First-principles data

Formula; Space group; System; Method; Remark; Result
HfO2 (hafnia); -; O recoil, monoclinic baddeleyite structure, axes a < b < c, β = 99°, bonded to 3 Hf, 192-atom cell at 0 K, kicked about 3° off [001], 69° from pointing at a bonded neighbour, on a line that passes 1.0 Å from the O atom 2.6 Å ahead; r2SCAN molecular dynamics; -; "greatest kinetic energy of any other atom (after a recoil of 11.9 eV) 2.9 eV; greatest kinetic energy of any other atom (after a recoil of 14.3 eV) 3.1 eV; greatest kinetic energy of any other atom (after a recoil of 17.2 eV) 2.9 eV; greatest kinetic energy of any other atom (after a recoil of 20.6 eV) 2.3 eV; greatest kinetic energy of any other atom (after a recoil of 22.6 eV) 1.7 eV"
interstitial H near the interface of Al2O3 on cation-terminated In0.5Ga0.5As(001); -; 0.4 Å into the amorphous Al2O3 from interface 1, the upper cation-terminated (001) face of In0.5Ga0.5As against Al2O3, bonded to 1 O at charge +1, bonded to 1 In at charge -1; HISS; "one site in one model; includes a wider rearrangement of the stack; the H stays a proton, with its electrons on the stack's own atoms; not converged with the cell's size; a charge may be bound only by the small cell; the same calculation in HSE06 missed its lab check"; effective correlation energy U (charge 0) -0.88 eV
diamond cubic silicon; Fd-3m, #227; substitutional Te paired with substitutional Al, charge 0, spin 1/2, about C3v symmetry, nucleus: Si with 4 Si at 2.35 to 2.36 Å, 5.76 Å from the atom with the most spin, mean of 6 alike; PBEsol on HSE06 geometries; the cell is far too small for this state; net spin on the atom (in its Voronoi cell) 0.006 electrons
Mo(110) with half a monolayer of O adsorbed at three-fold hollows in a (2×1) pattern; -; "O atom (in C4H10O3P; bonded to H and P; donating an H bond to O) of reacted BuPO3H2 (split into C4H10O3P (on Mo) and H (on O)), coverage 0.55 per nm²"; PBEsol ΔSCF on r2SCAN+rVV10 geometries; "not checked against measurements; other products may be lower"; core-level O 1s binding-energy shift (relative to O bonded to H and P in gaseous BuPO3H2, after adding the adsorbate-free surface's work function) -0.95 eV
monoclinic gallium(III) oxide; -; missing O atom paired with a Ti-for-Ga substitution, on the Ga site with 6 O neighbours at a mean 2.00 Å and the O site with 4 Ga neighbours at a mean 2.01 Å, net spin 1 μB at charge +2 and 0 μB at charge +1, in a metastable form at charge +1; r2SCAN; "one charge is never the lowest (negative U); it has rearranged away from the named sites; the pair isn't bound at some charges; one vibration describes it poorly; the host also self-traps holes; such barriers missed their lab check, and real ones can be far lower"; classical capture barrier from the configuration-coordinate curves (hole capture at charge +1) 0.08 eV
Si2N2O; Cmc21; F on O's site next to P on Si's site, in its lowest form at each charge; DD-r2SCAN; not checked against measurements; "relaxation volume (charge -2, Fermi level at the valence band top) 19.2 Å³; relaxation volume (charge -2, Fermi level at the conduction band bottom) -1.0 Å³; slope of the formation energy with tensile biaxial strain in the (001) plane (charge -2, Fermi level at the valence band top) -268 meV/%; slope of the formation energy with tensile strain under uniaxial stress along [100] (charge -2, Fermi level at the valence band top) -102 meV/%"
the aqueous conversion of [WO2(C7H4O3)(OH)2]²⁻ (distorted octahedral, singlet, ligand bound by 1 carboxyl O and 1 phenolic O) to [WO2(C7H5O3)(OH)3]²⁻ (octahedral, singlet, ligand bound by 1 carboxyl O, protonated at phenolic O); -; "balanced by liquid water; ligand, in any protonation state: salicylate"; PBE0-D3(BJ)/SMD//B3LYP-D4 with no outer waters; not checked against measurements; standard Gibbs energy change at 25 °C 25.1 kJ/mol
gamma-indium monoselenide; -; C interstitial defect; r2SCAN+rVV10; -; distance from the C atom to its nearest neighbour, Se (charge -1) 1.87 Å
gaseous WCl5(NiPr2); -; name: pentachloro(diisopropylamido)tungsten; binary-encounter-Bethe (BEB) theory on Hartree-Fock orbitals with an ωB97M-V threshold; not checked against measurements; "total electron-impact ionization cross section at 70 eV 35.5 Å²; total electron-impact ionization cross section at 100 eV 34.6 Å²; total electron-impact ionization cross section at 200 eV 27.5 Å²; total electron-impact ionization cross section at 500 eV 16.1 Å²; total electron-impact ionization cross section at 1000 eV 9.71 Å²"
bond scission of adsorbed CH2 that gives CH* and H* on rhodium (100); -; -; harmonic transition-state theory on optB88-vdW//rev-vdW-DF2; the same calculation in rev-vdW-DF2 missed its lab check on barriers; "log10 of the forward rate constant in s⁻¹ (200 °C) 12.9; log10 of the forward rate constant in s⁻¹ (300 °C) 12.9; log10 of the forward rate constant in s⁻¹ (400 °C) 12.9; log10 of the backward rate constant in s⁻¹ (300 °C, per site at unit coverages) 5.8"
amorphous mixed oxide of indium, gallium and zinc in the atomic proportions 1:3:6; -; "Zn atom (neighbours O at 1.93, 2.03 and 2.32 Å; H at 1.62 Å; nearest metal Zn at 2.79 Å; 1.62 Å from the defect) at interstitial H (charge -1; as H on metal; nearest metals Zn at 1.6 Å, Zn at 1.8 Å, Ga at 2.5 Å, Zn at 3.1 Å and Zn at 3.3 Å)"; r2SCAN ΔSCF; "not checked against measurements; a learned potential made the glass; usually not the lowest form at this charge; without the cell's charged background, about 0.2 eV higher per unit of positive charge"; core-level Zn 2p binding-energy shift (relative to its element's mean in the defect-free film) 0.30 eV
α-quartz SiO2(0001) with a bare, siloxane-reconstructed surface; -; "etch step (*O)3SiF + HF(g) + HF(g) → (*O)2SiF2 + *OH + HF(g) (HF breaking the Si-O back bond, with a second HF as the proton's relay; once the site has reacted with 1 HF), 1.44 nm² cell"; RPBE//r2SCAN+rVV10; "not checked against measurements; a better way to the gas may need less"; desorption energy of the gaseous product 0.07 eV
bare (001) surface of C54-TiSi2; -; "F atom (in C4F3; bonded to C; one of 3 alike) of reacted hexafluorobutadiene (split into C4F3 (on Si and Ti) and 3 × F (on Ti)), coverage 0.64 per nm²"; r2SCAN ΔSCF on r2SCAN+rVV10 geometries; "not checked against measurements; the thin slab distorts; the surface is metastable, as it has a lower form; other products may be lower"; "core-level F 1s binding-energy shift (relative to F bonded to C in gaseous C4F6, a mean over 6 such atoms, after adding the adsorbate-free surface's work function) -4.51 eV; initial-state part of the F 1s shift (relative to F bonded to C in gaseous C4F6, a mean over 6 such atoms, after adding the adsorbate-free surface's work function) -1.59 eV; final-state (screening) part of the F 1s shift (relative to F bonded to C in gaseous C4F6, a mean over 6 such atoms, after adding the adsorbate-free surface's work function) -2.92 eV"
SiO2 on strained Si0.75Ge0.25(110) lattice-matched in plane to Si; -; "Si atom (bonded to 4 O at 1.59 to 1.63 Å; bonded to the added O; 4.3 Å into the amorphous SiO2 from the interface) at a Si dangling bond (backed by three O) with added OH (charge 0; 4.5 Å into the amorphous SiO2 from the interface) in a stack"; HSE06 ΔSCF; "atoms' shifts narrowly missed their lab check; one small model of the interface; the frozen core made Si's shifts 12% too large in test molecules; includes this model's interface dipole"; core-level Si 2p binding-energy shift (relative to the mean line inside the Si0.75Ge0.25 without the defect) 3.37 eV
C2H5SH adsorbed on bare Cu(110); -; coverage 0.93 per nm², intact; r2SCAN+rVV10; -; "deformation energy of the surface 0.05 eV; deformation energy of the adsorbate 0.02 eV; interaction energy of the deformed adsorbate and surface -1.30 eV; nonlocal dispersion term of the adsorption energy -0.34 eV"
InGaZnO4 (IGZO); -; O recoil, layered, Ga/Zn-ordered structure, axes b < a < c, bonded to 3 In and 1 Zn, 182-atom cell at 0 K, kicked along [0.04 1 0.49], 31° from pointing at a bonded neighbour, on a line that passes 1.1 Å from the O atom 2.6 Å ahead, one trajectory after a recoil of 20.6 eV; PBEsol on r2SCAN geometries; "not checked against measurements; may be off, as a trajectory didn't conserve energy well"; potential energy over the perfect crystal's (at the trajectory's highest frame) 14.50 eV